{"formula": "transition state of the gas-phase protolysis Ni(CH2CHCH2)Cp + PH3 → Ni(CH2CHCH2)(PH2) + CpH", "case": "reaction path with 2S+1 = 1", "xc": "ωB97X-D3(BJ)", "H-C distance (forming bond) [Å]": 1.36, "H-C Mayer bond order (forming bond)": 0.46}
{"formula": "product complex of the gas-phase protolysis Ir(EtCp)(CO)2 + HCl → IrCl(CO)2 + EtCpH", "case": "singlet; EtCpH: 1-ethylcyclopentadiene", "xc": "ωB97X-D3(BJ)", "H-C distance (bond that the reaction forms) [Å]": 1.10, "H-C Mayer bond order (bond that the reaction forms)": 0.92}
{"formula": "pre-reactive complex in the gas-phase reaction of In(CH3)3 with (CH3)2NNH2 forming In(CH3N(CH3)NH)(CH3)2 and CH4", "case": "calculated as a singlet", "xc": "ωB97X-D3(BJ)", "H-C distance (bond that the reaction forms) [Å]": 2.60, "H-C Mayer bond order (bond that the reaction forms)": 0.03}